Simulation summary

DFT-r2SCAN predicts that UB<sub>12</sub>(001) surface (Fm-3m, No. 225) (7.4 Å slab) has a surface energy of 4.12 J/m².
DFT-r2SCAN predicts that the (010) surface of In4Sn5 (C2/m) (7.2 Å film) has a surface energy of 0.32 J/m².
r2SCAN+D3(BJ) predicts that the (10-10) surface of Ti6Bi2P (P-62m) (12.5 Å film) has a surface energy of 1.54 J/m².
DFT-r2SCAN predicts that ordered Hf<sub>0.8</sub>Zr<sub>0.2</sub>C(001) surface (I4/m, No. 87) (9.2 Å slab) has a density of states within about 0.2 eV of the Fermi level of 0.137 states/eV per atom.
HISS predicts that a tantalum-for-magnesium substitution in antifluorite Mg<sub>2</sub>Ge (1/32 substitution) (remark: doubtful: the moment doesn't fit the electron count, so bands are partly filled on this k-mesh) has a net spin moment of the cell of 2.25 μB and a largest spin moment on one atom of 1.129 μB.
r2SCAN+rVV10 predicts that the (100) surface of CaFeO3 (Pnma) (7.9 Å film) has a computed band gap of 0.00 eV.
PET-OMAD-S (machine-learned potential) predicts that the (110) surface of Pd3Te2 (Cmcm) (3.7 Å film) has a surface energy of 0.86 J/m².
DFT-PBEsol gives ScCr<sub>2</sub>Te<sub>4</sub> (C2/m, No. 12) a lattice constant a of 14.49 Å, a lattice constant b of 3.941 Å, a lattice constant c of 6.976 Å, a density of 6.268 g/cm³, a mean distance to the nearest neighbour of 2.732 Å and a β of the conventional cell of 118.7 °.